When K3WN3 [C2/m, #12] is calculated with DFT-r2SCAN, the rigidity modulus is 14 GPa and the Young's modulus E is 38 GPa. When ZnAl4As4S [R3m, #160] is calculated with DFT-r2SCAN, the rigidity modulus is 43 GPa and the Young's modulus E is 108 GPa.